Calculated properties

With DFT-PBEsol, we obtain for ordered SbP₀.₅As₁.₅Al (R3m) (remark: without LO-TO splitting) a highest zone-center phonon of 370 cm-1.
Calculations on Ta2Pb (I4/mmm) (-2.4% biaxial strain in the (110) plane) with DFT-HSE06 (remark: without LO-TO splitting) yield a highest zone-center phonon of 183 cm-1.
Calculations on ordered Ge₀.₅Si₂.₅N₄ (F-43m) with DFT-PBEsol (remark: without LO-TO splitting) yield a highest zone-center phonon of 960 cm-1.
Calculations on CsErS2 (R-3m) (-2.4% biaxial strain in the (0001) plane) with DFT-r2SCAN (remark: without LO-TO splitting) yield a highest zone-center phonon of 290 cm-1.
Calculations on Pb₅SnTe₆ (C2/m) ((100) biaxial strain, ε = +2.25%) with DFT-PBEsol (remark: without LO-TO splitting) yield a highest zone-center phonon of 104 cm-1.
With DFT-r2SCAN, we obtain for Sr3PbO4 (Amm2) (+4.5% biaxial strain in the (100) plane) (remark: without LO-TO splitting) a highest zone-center phonon of 317 cm-1.
With DFT-r2SCAN, we obtain for Ta₈Al (I4/mmm) ((001) biaxial strain, ε = +0.5%) (remark: without LO-TO splitting) a highest zone-center phonon of 305 cm-1.
With SevenNet-0 (machine-learned potential), we obtain for In₄BAs₄Sb (R3m) (remark: without LO-TO splitting) a highest zone-center phonon of 471 cm-1.
Calculations on CuCdGaS₃ (Cm) with SevenNet-l3i5 (machine-learned potential) (remark: without LO-TO splitting) yield a highest zone-center phonon of 340 cm-1.
Calculations on LaTaPO (P4/nmm) with DFT-HSE06 (remark: without LO-TO splitting) yield a highest zone-center phonon of 463 cm-1.
Calculations on ordered In₀.₆Al₀.₄As₀.₆Sb₀.₄ (R3m) ((10-10) biaxial strain, ε = +1.5%) with DFT-r2SCAN (remark: without LO-TO splitting) yield a highest zone-center phonon of 349 cm-1.
Calculations on NiB (I4₁/amd) with PET-OMAD-S (machine-learned potential) (remark: without LO-TO splitting) yield a highest zone-center phonon of 786 cm-1.